Crystal & Space group & System & Functional & Theoretical band gap [eV] \\
\hline
CsRhSe2 & R3m & (11-20) surface, 7.8 Å film & SCAN & 0.73 \\